Simulation summary

CuTiO3 in Cc by r2SCAN+U → stabilization energy of the best altermagnetic state over the best non-altermagnetic state -2.6 meV per magnetic atom
Fe<sub>2</sub>Al<sub>5</sub> in P4/mmm, #123 by DFT-r2SCAN → stabilization energy of the best altermagnetic state over the best non-altermagnetic state -162.6 meV per magnetic atom
CsCeMnCl<sub>7</sub> in P4<sub>2</sub>/mmc, #131 by r2SCAN+U → stabilization energy of the best altermagnetic state over the best non-altermagnetic state -0.7 meV per magnetic atom
Tb<sub>2</sub>Er<sub>2</sub>Fe<sub>2</sub>NiCuC<sub>4</sub> in P-4m2, #115 by DFT-r2SCAN → stabilization energy of the best altermagnetic state over the best non-altermagnetic state -54.7 meV per magnetic atom
Ce<sub>2</sub>CoSe<sub>4</sub> in P2<sub>1</sub>, #4 by DFT-r2SCAN → stabilization energy of the best altermagnetic state over the best non-altermagnetic state -2.3 meV per magnetic atom
LaTmMn<sub>2</sub>C<sub>2</sub> in P-4m2, #115 by DFT-r2SCAN → stabilization energy of the best altermagnetic state over the best non-altermagnetic state -66.7 meV per magnetic atom
Pr<sub>2</sub>MnCoC<sub>2</sub> in P4<sub>2</sub>/mcm, #132 by DFT-r2SCAN → stabilization energy of the best altermagnetic state over the best non-altermagnetic state -75.6 meV per magnetic atom
Ti<sub>2</sub>TcO<sub>6</sub> in P-42<sub>1</sub>m, #113 by r2SCAN+U → stabilization energy of the best altermagnetic state over the best non-altermagnetic state -0.1 meV per magnetic atom
MgMo<sub>3</sub>O<sub>6</sub> in Pc, #7 by r2SCAN+U → stabilization energy of the best altermagnetic state over the best non-altermagnetic state -7.9 meV per magnetic atom
double perovskite La<sub>2</sub>NiIrO<sub>6</sub> by r2SCAN+U → stabilization energy of the best altermagnetic state over the best non-altermagnetic state -4.5 meV per magnetic atom
CuBeO2 in Pna21 by r2SCAN+U → stabilization energy of the best altermagnetic state over the best non-altermagnetic state -10.6 meV per magnetic atom
Sr<sub>2</sub>Ca<sub>2</sub>NiMnNb<sub>2</sub>O<sub>12</sub> in Cc, #9 by DFT-r2SCAN → stabilization energy of the best altermagnetic state over the best non-altermagnetic state -1.9 meV per magnetic atom
molybdenum(III) bromide in R-3c, #167 by r2SCAN+U+rVV10 → stabilization energy of the best altermagnetic state over the best non-altermagnetic state -14.3 meV per magnetic atom
LaFeGeO<sub>5</sub> in C2/c, #15 by DFT-r2SCAN → stabilization energy of the best altermagnetic state over the best non-altermagnetic state -4.5 meV per magnetic atom
Y<sub>8</sub>MnFe<sub>4</sub>Sc<sub>2</sub>GaO<sub>24</sub> in P2<sub>1</sub>/c, #14 by DFT-r2SCAN → stabilization energy of the best altermagnetic state over the best non-altermagnetic state -4.3 meV per magnetic atom
NiTeO<sub>4</sub> in P2<sub>1</sub>/c, #14 by r2SCAN+U → stabilization energy of the best altermagnetic state over the best non-altermagnetic state -4.8 meV per magnetic atom
Co<sub>4</sub>Fe<sub>8</sub>V<sub>3</sub>O<sub>18</sub>(PO<sub>4</sub>)<sub>3</sub> in C2, #5 by r2SCAN+U → stabilization energy of the best altermagnetic state over the best non-altermagnetic state 10.0 meV per magnetic atom, average altermagnetic (AM) splitting of opposite-spin bands 0.166 eV, largest altermagnetic band splitting 0.51 eV
Ca₂HfRuO₆ in Cc by DFT-r2SCAN → stabilization energy of the best altermagnetic state over the best non-altermagnetic state -47.4 meV per magnetic atom
cobaltous oxide in P4<sub>2</sub>/mmc, #131 by r2SCAN+U → stabilization energy of the best altermagnetic state over the best non-altermagnetic state -11.0 meV per magnetic atom
MnFeF6 in P21/c by r2SCAN+U → stabilization energy of the best altermagnetic state over the best non-altermagnetic state -13.9 meV per magnetic atom
Li<sub>3</sub>YCo<sub>2</sub>Zr<sub>2</sub>N<sub>6</sub> in Cm, #8 by DFT-r2SCAN → stabilization energy of the best altermagnetic state over the best non-altermagnetic state -8.1 meV per magnetic atom
TiTcO<sub>4</sub> in P2<sub>1</sub>/c, #14 by r2SCAN+U → stabilization energy of the best altermagnetic state over the best non-altermagnetic state -9.9 meV per magnetic atom
Fe<sub>2</sub>AlO<sub>4</sub> spinel by r2SCAN+U → stabilization energy of the best altermagnetic state over the best non-altermagnetic state -9.7 meV per magnetic atom
ScOsO<sub>4</sub> in P2<sub>1</sub>/c, #14 by DFT-r2SCAN → stabilization energy of the best altermagnetic state over the best non-altermagnetic state -3.1 meV per magnetic atom